First-principles data

The removal of one surface atom as InH(g) on H/InP(110) with 16.3 H atoms nm⁻² adsorbed on the originally clean surface (surface unit cell of 1.47 nm²) was studied in r²SCAN+rVV10 (remark: not checked against measurements; a rebuilt layer, which a real surface needn't reach; an upper bound), where its removal energy (at the easiest site found, with any ligands taken from the surface) equals 2.76 eV.
Within DFT (r2SCAN), C on Si's site next to Hf on Si's site in α-quartz SiO2 [P3221] (charge 0, atom: Hf with 4 O at 1.92 to 1.96 Å, part of the defect) is found to have a Bader charge of Hf (ground state) of 2.60 e.